Calculated properties

compound, space group, case, method, remark, result
θ-CuAl₂(110) (Al-terminated) with one O_ads per cell, -, "cut with its top layer 1.35 Å above the next (Al) layer, termination variant 1, 163 Å² surface cell", PBEsol + Boltzmann transport, the same calculation in r2SCAN missed its lab check on pure metals, "diffusivity of surface scattering, 1 - p (0 if perfectly specular) 0.536; direction-averaged (ρ − ρ_bulk)·d per surface of a thick film 6.69 μΩ cm nm; thickness-normalized surface resistivity contribution, Δρ·t per surface, thick film, [001] current direction 5.26 μΩ cm nm; thickness-normalized surface resistivity contribution, Δρ·t per surface, thick film, [11̄0] current direction 8.14 μΩ cm nm; σd (diffuse scattering, per defect) 25.9 Å²; Δ(ρt)/nd with nd in nm⁻² (clean surface as reference) 3.24 μΩ cm nm"
reaction Al(CH2CHCH2)(N(CH3)2)2* → Al(N(CH3)2)2* + CH2CHCH2* on Al/Ir-terminated IrAl(110), -, -, harmonic transition-state theory on rev-vdW-DF2, this method missed its lab check on barriers, "log10 of the rate constant of the forward reaction in s⁻¹ at 200 °C 7.6; log10 of the rate constant of the forward reaction in s⁻¹ at 300 °C 8.7; log10 of the rate constant of the forward reaction in s⁻¹ at 400 °C 9.4; log10(k_rev/s⁻¹) at 300 °C, per site at unit coverages 2.2; log10 of the fraction of gas-phase collisions with the surface that lead to reaction at 300 °C 0.0"
amorphous In-Ga-Zn oxide (In:Ga:Zn = 5:1:6), -, "O atom (bonded to 2 In and 2 Zn at 1.89 to 2.57 Å), defect-free, quenched sample 4", r2SCAN, such values missed their lab check; a learned potential made the glass, ¹⁷O QCC (C_Q) -2.30 MHz; electric field gradient asymmetry parameter 0.70
"fluorinated α-Al₂O₃(0001), θ(F) = 10.2 nm⁻²", -, "ligand transfer F* + TiCl4 → Cl* + TiFCl3, which hands Cl to a top Al atom (originally bonded to 2 O and 2 F), surface area of 1.37 nm² per cell", transition-state theory on rev-vdW-DF2//r2SCAN+rVV10, r2SCAN+rVV10 missed its lab check on barriers; a higher saddle may lie on the way; a lower path may exist; the products lie above the transition state; the starting site has a lower form, "log10 of the unimolecular rate constant in s⁻¹ at 150 °C, adsorbed state to transition state 11.8; log10 of the unimolecular rate constant in s⁻¹ at 250 °C, adsorbed state to transition state 11.9; log10 of the unimolecular rate constant in s⁻¹ at 350 °C, adsorbed state to transition state 12.1"
ordered Hf₀.₅Zr₀.₅O₂, P1̄, "C at an interstitial site (Cᵢ), ordered phase of the alloy", r2SCAN, -, QTAIM charge of the C atom with the defect in the +4 charge state 2.27 e; QTAIM charge of the C atom with the defect in the +2 charge state 1.18 e; QTAIM charge of the C atom with the defect in the +1 charge state 0.59 e; QTAIM charge of the C atom with the defect in the 0 charge state 0.05 e
"Si(100)-(2×1), with one H on each dimer atom", -, "C atom (in C2H5O; bonded to 2 H, O and C) of reacted MeCHO (turned into C2H5O (with H from the slab, on Si)), coverage 0.85 per nm²", r2SCAN ΔSCF on r2SCAN+rVV10 geometries, other products may be lower, BE(C 1s) relative to E_vac of the surface prior to adsorption (single-line experimental calibration) 290.89 eV
clean molybdenum (110) surface, -, "inhibitor layer of ethanethiol (bound by EtSH → C2H5S* + ½ H2), A = 1.54 nm² per cell", RPBE//r2SCAN+rVV10, r2SCAN+rVV10 missed its lab check on layers' densities and losses, "areal density at saturation (limit: no sites left, or further molecules bound more than 2.0 eV less strongly than the first) 5.9 molecules per nm²"
"amorphous mixed oxide of indium, gallium and zinc in the atomic proportions 3:1:2", -, "In atom (neighbours O at 2.02, 2.05, 2.14, 2.25, 2.43 and 2.46 Å; nearest metal Ga at 3.09 Å; 3.33 Å from the defect) at interstitial H (charge 0; as H on metal; nearest metals Zn at 1.7 Å, Zn at 1.9 Å, Zn at 2.7 Å, In at 3.0 Å and Zn at 3.1 Å)", HSE06 on r2SCAN geometries, a learned potential made the glass; the structure isn't a minimum in HSE06; this form is never the stable one in HSE06, s-channel spin population in the atom's projector augmented-wave sphere -0.001 electrons; spin-up minus spin-down p occupancy of the atom's PAW sphere -0.001 electrons; d-projected spin population within the atomic PAW sphere 0.000 electrons
monoclinic HfO2, P21/c, "Os on Hf's site, net spin 3 μB at charge +1 and 2 μB at charge 0", r2SCAN, the host also self-traps holes; such energies were too low in their lab check, "vertical emission energy for radiative hole capture at charge state 0 1.34 eV; E_opt (vertical), hole photoionization to the valence band from charge +1 2.86 eV"
tetragonal (P42/nmc) phase of HfO₂ with cation-site Ta on 12.5% of cation sites and anion-site N on 6.25% of anion sites, -, "cell and ions relaxed to zero stress, single Hf₂₈Ta₄O₆₀N₄ SQS cell", r2SCAN+rVV10, "not checked against measurements; the tetragonal cell is distorted, and is tetragonal only on average", orientationally averaged ε∞ 5.01
"SiO₂ (amorphous, Si:OH = 6:1, model formula Si₃₆O₇₅H₆)", -, "one H2 molecule, bottleneck of one cell, ring = 12 Si + 12 O, d(bottleneck center–nearest atom) = 2.43 Å in the unperturbed host, guest–host d_min = 2.40 Å for H···O", transition-state theory on r2SCAN+rVV10, not checked against measurements; the glass is a bond-switching model; uncertain by an order of magnitude or more; a real film may be far more permeable, "log10 permeability coefficient (mol m⁻¹ s⁻¹ Pa⁻¹) for that cell at 25 °C, dilute gas -15.0; log10 permeability coefficient (mol m⁻¹ s⁻¹ Pa⁻¹) for that cell at 200 °C, dilute gas -14.1; log10 permeability coefficient (mol m⁻¹ s⁻¹ Pa⁻¹) for that cell at 400 °C, dilute gas -13.7"
"one antimony atom on an unsupported, defect-free monolayer of 1H-MoSe₂", -, -, HSE06+rVV10 on r2SCAN+rVV10 geometries, not checked against measurements; assumes that the spin changes freely, energy barrier for passing through the monolayer from the landing site 4.10 eV
initial complex of SiCl(CH₃)₃ with BH₃ on the gas-phase ligand-exchange pathway to SiHCl(CH₃)₂ + BH₂CH₃, -, calculated as a singlet, PBE0-D3(BJ)//ωB97X-D3(BJ), not checked against measurements, relative enthalpy ΔH at 298 K (isolated reactants taken as zero) -32.5 kJ/mol
gas-phase formation of the bare Cu⁺ ion via e⁻ + Cu(C₂H₄) → Cu⁺ + C₂H₄ + 2e⁻, -, -, r2SCAN-D4//ωB97X-D3(BJ), not checked against measurements, thermodynamic threshold energy at 0 K 8.73 eV
iPr-dad adsorbed on Co/Si-terminated CoSi(100), -, "iPr-dad: 1,4-diisopropyl-1,4-diazabutadiene", RPBE//rev-vdW-DF2, the same calculation in rev-vdW-DF2 missed its lab check, "adsorption energy (negative values indicate binding) -0.53 eV; E_form (ref. CH₄(g), NH₃(g), H₂(g)) 9.07 eV"
reaction AlH2(Cp)* → AlH(Cp)* + H* on Al-terminated γ-TiAl(110), -, -, harmonic transition-state theory on optB88-vdW//rev-vdW-DF2, the same calculation in rev-vdW-DF2 missed its lab check on barriers; the saddle has no imaginary mode on a rigid slab; the path may not begin at the reactant's pose, "log10(k_rev/s⁻¹) at 300 °C, per site at unit coverages 8.2; log10 of the fraction of gas-phase collisions with the surface that lead to reaction at 300 °C 0.0"